{"compound": "In2GaN3", "space_group": "P31m", "system": "neutral N vacancy (next to 1 Ga and 3 In), 36-atom cell", "method": "PBEsol", "reflectance at 589 nm [%]": 25.06, "real refractive index (589 nm)": 2.882, "extinction coefficient at 589 nm": 0.560, "real refractive index (193 nm)": 2.075}